DFT results

ordered PdTe<sub>0.5</sub>Se<sub>1.5</sub> (P2<sub>1</sub>), nanosheet, 1L nanosheet / rev-vdW-DF2 / ΔE<sub>f</sub>: -0.1 eV/atom
Be<sub>6</sub>Co<sub>2</sub>FeMnZn<sub>6</sub> (I-42m) / vdW-DF-cx (remark: doubtful: it includes the strain energy of another functional's geometry) / ΔE<sub>f</sub>: -0.1 eV/atom
D022 niobium trialuminide (I4/mmm) / optB88-vdW (remark: doubtful: it includes the strain energy of another functional's geometry) / ΔE<sub>f</sub>: -0.4 eV/atom
ordered Mg<sub>0.5</sub>Cd<sub>0.5</sub>S (R-3m) / GGA-PBE / ΔE<sub>f</sub>: -0.9 eV/atom
AlAsIn<sub>3</sub>P<sub>2</sub>Sb (Cm) / GGA-PBE (remark: doubtful: it includes the strain energy of another functional's geometry) / ΔE<sub>f</sub>: -0.2 eV/atom
In<sub>2</sub>N<sub>6</sub>Sc<sub>3</sub>Y (Pmmm) / MACE-MPA-0 (machine-learned potential) / ΔE<sub>f</sub>: -1.1 eV/atom
Bi4Se5Te (C2/m), sheet, 1 layer / PBE+D3(BJ) / ΔE<sub>f</sub>: -0.3 eV/atom
AsBaMoO<sub>8</sub>P (Cm) / PW91 / ΔE<sub>f</sub>: -2.0 eV/atom
aluminium nitride (F-43m) / GGA-PBE (remark: doubtful: it includes the strain energy of another functional's geometry) / ΔE<sub>f</sub>: -1.4 eV/atom [measured: AlN (wurtzite, P63mc): formation enthalpy = -318.4 kJ/mol (300 K)]
AuCu<sub>2</sub>Sc<sub>3</sub>Si<sub>3</sub> (Amm2) / GGA-PBEsol / ΔE<sub>f</sub>: -0.8 eV/atom
BrGe<sub>2</sub>P (Pmn2<sub>1</sub>), nanosheet, 1L nanosheet / LDA (remark: doubtful: it includes the strain energy of another functional's geometry) / ΔE<sub>f</sub>: -0.3 eV/atom
CHf<sub>4</sub>N (Cmmm) / PET-OMat-S (machine-learned potential) / ΔE<sub>f</sub>: -1.0 eV/atom
rhombohedral GeBiSbTe4 (#160) / optB86b-vdW (remark: doubtful: it includes the strain energy of another functional's geometry) / ΔE<sub>f</sub>: -0.2 eV/atom
Al2B3N2P3 (Cm) / MACE-MPA-0 (machine-learned potential) / ΔE<sub>f</sub>: -0.4 eV/atom
α-platinic oxide (P-3m1) / PBE+D3(BJ) / ΔE<sub>f</sub>: -0.4 eV/atom [measured: PtO2 (phase not stated): formation enthalpy = -133.98 kJ/mol (298 K)]
GeHg<sub>2</sub>Li<sub>4</sub>Mg (R3m) / PET-MAD-S 1.6 (machine-learned potential) / ΔE<sub>f</sub>: -0.3 eV/atom
orthorhombic ruthenium diboride / GGA-PBEsol / ΔE<sub>f</sub>: -0.3 eV/atom
ordered Zr<sub>0.25</sub>Ti<sub>0.75</sub>O<sub>2</sub> (C2/m) / MACE-MPA-0 (machine-learned potential) / ΔE<sub>f</sub>: -3.2 eV/atom
YLuNb2O8 (P1) / GGA-PBEsol (remark: doubtful: it includes the strain energy of another functional's geometry) / ΔE<sub>f</sub>: -3.2 eV/atom
AlIn2GaTeSe3 (Cm) / r2SCAN+rVV10 (remark: doubtful: it includes the strain energy of another functional's geometry) / ΔE<sub>f</sub>: -0.6 eV/atom
Al<sub>2</sub>CaPbSi (P3m1) / PET-OMat-S (machine-learned potential) / ΔE<sub>f</sub>: -0.1 eV/atom
AlAs<sub>5</sub>Ga<sub>5</sub>Sb (P3m1) / GGA-PBE (remark: doubtful: it includes the strain energy of another functional's geometry) / ΔE<sub>f</sub>: -0.3 eV/atom
TaTe<sub>4</sub>W (Cm) / PBE+D3(BJ) / ΔE<sub>f</sub>: -0.2 eV/atom
HfO<sub>8</sub>Ti<sub>2</sub>Zr (I-4) / LDA (remark: doubtful: it includes the strain energy of another functional's geometry) / ΔE<sub>f</sub>: -3.7 eV/atom
Ni<sub>2</sub>S<sub>2</sub>Tl (I4/mmm) / LDA (remark: doubtful: it includes the strain energy of another functional's geometry) / ΔE<sub>f</sub>: -0.4 eV/atom
TiZrPTe2 (R3m), sheet, 1 layer / LDA / ΔE<sub>f</sub>: -1.1 eV/atom
SSeTi (P-3m1) / LDA (remark: doubtful: it includes the strain energy of another functional's geometry) / ΔE<sub>f</sub>: -1.2 eV/atom
SC16 gallium monoarsenide / PET-OMAD-S+D3(BJ) (machine-learned potential) / ΔE<sub>f</sub>: -0.2 eV/atom [measured: GaAs (F-43m): formation enthalpy = -71 kJ/mol (298 K)]
magnesium silicon nitride (R-3m) / GGA-PBE (remark: doubtful: it includes the strain energy of another functional's geometry) / ΔE<sub>f</sub>: -0.9 eV/atom
TaNbC (P31m) / PET-MAD-S 1.6 (machine-learned potential) / ΔE<sub>f</sub>: -0.7 eV/atom
GeN<sub>4</sub>Si<sub>2</sub> (I-42d) / GGA-PBE / ΔE<sub>f</sub>: -0.8 eV/atom
WMoTe4 (C2/m), sheet, 1 layer / LDA (remark: doubtful: it includes the strain energy of another functional's geometry) / ΔE<sub>f</sub>: 0.0 eV/atom